First-principles data

Rb2NiSb2, (100) film, about 7 Å thick (on the ordered crystal's own axes), with As for the outermost Sb by DFT (PBEsol) => calculated smallest direct gap 0.716 eV
BaCuBSe3 (C2/m) by HSE12s+SOC => calculated smallest direct gap 1.577 eV, hole mass (harmonic mean over directions) 0.563 m_e
Cd2ZnS3 (Pmn21) by HSE03 => calculated smallest direct gap 2.123 eV
Pb3Sn2S2Se3 (R3m), (11-20) surface, 4.2 Å film by HSE06 hybrid DFT => calculated smallest direct gap 1.945 eV
HgTl2SnI4 (C2/m), (010)-oriented surface, slab thickness = 11.6 Å by HSE12s => calculated smallest direct gap 2.338 eV
PbSnSSe (Cm), (010)-oriented surface, slab thickness = 10.6 Å by HISS => calculated smallest direct gap 1.648 eV
Na3LiWO5 (P-1), (001)-oriented surface, slab thickness = 14.1 Å by HSE06 hybrid DFT => calculated smallest direct gap 4.842 eV
Ga4NP2As (P3m1), (11-20)-oriented surface, slab thickness = 7.4 Å by DFT-LDA => calculated smallest direct gap 1.024 eV
ordered InSe0.75S0.25 (Pm), atomically thin sheet, 1-layer by SCAN+rVV10 => calculated smallest direct gap 1.979 eV
CuHg2BS4 (I-4), (100)-oriented surface, slab thickness = 10.9 Å by HSE12+SOC => calculated smallest direct gap 1.843 eV
MgBeSe2 (Cm) by HSE06 hybrid DFT => calculated smallest direct gap 3.878 eV, hole mass (harmonic mean over directions) 0.488 m_e
MgZn2F6 (P-31m), (10-10)-oriented surface, slab thickness = 8.8 Å by HSEsol => calculated smallest direct gap 6.856 eV
MgCdSTe (R3m), (11-20)-oriented surface, slab thickness = 10.8 Å by HSE06 hybrid DFT => calculated smallest direct gap 2.248 eV
1T-PdSe2, (11-20)-oriented surface, slab thickness = 3.8 Å by HISS (remark: doubtful) => calculated smallest direct gap 0.687 eV
ordered Hg0.4Zn0.6S (Imm2), (100)-oriented surface, slab thickness = 7.8 Å by BEEF-vdW => calculated smallest direct gap 1.618 eV
ZnGaAsS (R3m) by HSE06 hybrid DFT => calculated smallest direct gap 1.834 eV